Simulation summary

Fe3CoPt2Ni2 [Pmmm], +1.5% uniaxial strain along [100], other dimensions held by DFT-PBEsol → magnetic moment 1.5 μB/atom
In3Te4 [#166], -3% uniaxial strain along [0001] by r²SCAN+D3(BJ) → volume 30 Å³/atom
CuMgBa [#129], +2% biaxial strain in the (001) plane by PET-OMAD-S (machine-learned potential) → volume 27 Å³/atom
C8H14O4 [#1], at 2 GPa by PBEsol+D3 (remark: doubtful) → electron effective mass 7.23 m_e
B1 CrC, -2% biaxial strain in the (001) plane by DFT-PBEsol (remark: doubtful) → magnetic moment 0.2 μB/atom
C14H18Br2At2N2 [P-1], -0.75% uniaxial strain along [100] by DFT-r2SCAN → lattice constant a 7.671 Å, lattice constant b 8.414 Å, lattice constant c 8.769 Å, density 2.615 g/cm³, mean distance to the nearest neighbour 1.298 Å, shortest distance from N to its first shell of neighbours 1.352 Å
Co5USi3 [#123], +2.25% biaxial strain in the (001) plane by DFT-r2SCAN (remark: doubtful) → magnetic moment 0.5 μB/atom
Rh10WCr [#8], on the lattice of CrWCo10 by DFT-HSE06 → density of states within about 0.4 eV of the Fermi level 0.554 states/eV per atom